[PBEsol at r²SCAN's lattice] C (Fd-3m), N on C's site next to a vacancy of C, charge -1, C3v symmetry: average N–C bond length over 3 bonds to the defect N = 1.472 Å